Calculations on Zr₄TiAg (P4/mmm) with HSEsol yield a calculated energy gap of 0.00 eV.